LDA run on V5CoSi2 [P-4m2] finished: density of states within about 0.2 eV of the Fermi level = 0.773 states/eV per atom
r2SCAN run on MnP-type IrSi, +1% biaxial strain in the (001) plane finished: density of states within about 0.2 eV of the Fermi level = 0.437 states/eV per atom, energy relative to the unstrained cell = 3.216 meV/atom, mean in-plane stress, positive in tension = 3.654 GPa
PBEsol run on Hf2ZnAl [P4/mmm] finished: density of states within about 0.2 eV of the Fermi level = 0.779 states/eV per atom, mean Fermi velocity = 3.718 10⁵ m/s, shear modulus (Hill average) = 53.55 GPa, Young's modulus (Hill average) = 139.6 GPa, energy relative to the Pmmm structure = -6.73 meV/atom, Poisson's ratio (Hill average) = 0.303
rSCAN run on TaTi3C2Ge2 [Pmm2] finished: density of states within about 0.2 eV of the Fermi level = 0.531 states/eV per atom
rev-vdW-DF2 run on RuPtP [F-43m], -1% biaxial strain in the (110) plane finished: density of states within about 0.2 eV of the Fermi level = 0.343 states/eV per atom, mean Fermi velocity = 8.428 10⁵ m/s
HSE06 run on SmMn2Sn2 [I4/mmm], on the lattice of SmMn2Ge2 finished: density of states within about 0.2 eV of the Fermi level = 0.521 states/eV per atom, spin polarisation near the Fermi level = 33.95 %, largest spin moment on one atom = 5.710 μB
LDA run on ZnInSbSe [R3m] finished: density of states within about 0.2 eV of the Fermi level = 0.057 states/eV per atom
r2SCAN run on FeMgIn3 [Pm-3m] (remark: not the ground state; doubtful) finished: density of states within about 0.2 eV of the Fermi level = 0.556 states/eV per atom